Calculated properties

r2SCAN run on Y6In3O2 (space group No. 139) finished: electronic DOS in a window of about ±0.4 eV centered on the Fermi energy = 0.474 states/eV per atom, GH = 34.77 GPa, E_VRH = 89.49 GPa, stiffness matrix element C11 = 111.4 GPa, stiffness matrix element C12 = 57.66 GPa, stiffness matrix element C13 = 45.88 GPa
r2SCAN run on SrY2S3 (space group No. 164), P3m1 configuration, 17% heteroatomic pairs (remark: doubtful: a label or description may not fit the structure that was computed) finished: electronic DOS in a window of about ±0.4 eV centered on the Fermi energy = 0.327 states/eV per atom, relative energy taking the P-3m1 atomic ordering with 33% unlike-species pairs as zero = 8.395 meV/atom
r2SCAN run on Fe2Pt5Zn (space group No. 139), ferromagnetic configuration finished: electronic DOS in a window of about ±0.4 eV centered on the Fermi energy = 0.643 states/eV per atom, spin polarization near EF = -23.12 %, maximum site-projected spin moment = 3.317 μ_B
OFR2 run on VSiC2 (space group P3m1), +1% uniaxial strain along [11-20] finished: electronic DOS in a window of about ±0.4 eV centered on the Fermi energy = 0.374 states/eV per atom
LDA run on Hf3Zr2VN6 (space group P3m1) finished: electronic DOS in a window of about ±0.4 eV centered on the Fermi energy = 0.421 states/eV per atom
r2SCAN run on TiV2CrN4 (space group No. 65) (remark: doubtful: the run may have ended in a false, metastable or unconverged electronic or spin state) finished: electronic DOS in a window of about ±0.4 eV centered on the Fermi energy = 0.612 states/eV per atom, spin polarization near EF = 43.50 %, maximum site-projected spin moment = 2.613 μ_B
r2SCAN run on Ti5MoFe6 (space group No. 71), +3.6% [100] uniaxial strain, lateral dimensions fixed (remark: doubtful) finished: electronic DOS in a window of about ±0.4 eV centered on the Fermi energy = 0.668 states/eV per atom, spin polarization near EF = 32.66 %, maximum site-projected spin moment = 1.369 μ_B
PBEsol run on Ba3FeSn2O9 (space group No. 164), under uniaxial strain of +1.6% in the [11-20] direction finished: electronic DOS in a window of about ±0.4 eV centered on the Fermi energy = 0.158 states/eV per atom, spin polarization near EF = 16.48 %, maximum site-projected spin moment = 3.164 μ_B, E_strained − E_unstrained = 2.033 meV/atom, uniaxial stress σ (positive in tension) = 3.227 GPa
LDA+U run on FeBi2O6 (space group No. 58), under 10 GPa finished: electronic DOS in a window of about ±0.4 eV centered on the Fermi energy = 0.333 states/eV per atom, spin polarization near EF = 21.02 %, maximum site-projected spin moment = 3.314 μ_B
r2SCAN+D3(BJ) run on HfZr2TiTe8 (space group No. 10), under 2 GPa finished: electronic DOS in a window of about ±0.4 eV centered on the Fermi energy = 0.322 states/eV per atom
r2SCAN run on titanium nitride (TiN) (space group No. 187) finished: electronic DOS in a window of about ±0.4 eV centered on the Fermi energy = 0.417 states/eV per atom, spin polarization near EF = 38.25 %, maximum site-projected spin moment = 0.633 μ_B
r2SCAN run on Au9InSn2 (space group No. 187), biaxially strained by -1.5% in the (0001) plane finished: electronic DOS in a window of about ±0.4 eV centered on the Fermi energy = 0.314 states/eV per atom, mean in-plane stress σ∥ (positive = tensile) = -0.842 GPa